DFT results

With LAK on r²SCAN geometries, we obtain for an O atom (bonded to 2 In, 1 Ga and 1 Zn; 3.98 Å from the defect) at an O vacancy (charge 0; the missing O was bonded to 2 In, 1 Ga and 1 Zn; nearest metals In at 1.9 Å, Zn at 2.0 Å, Ga at 2.0 Å, In at 2.1 Å and Zn at 3.3 Å) in amorphous InGaZnO4 (remark: such values missed their lab check; a learned potential made the glass) a nuclear quadrupole coupling constant C_Q of ¹⁷O of -2.98 MHz.